Within r²SCAN, diffusion of the Co self-interstitial along the coincidence interface of B20 CoSi(001) with Ru(0001) (matched at 5:15 surface cells, rotated by 11.6°, Ru strained by 2.5% and -1.4%) (remark: this method missed its lab check; an idealized interface; the defect's lowest form includes an antisite, and might come apart; the host has moments that may be an artifact; not relaxed in its magnetic state; the interface was relaxed in a higher electronic state) is found to have a defect segregation energy, E$_{seg}$, from the CoSi bulk to the boundary (negative for attraction) of -2.86 eV.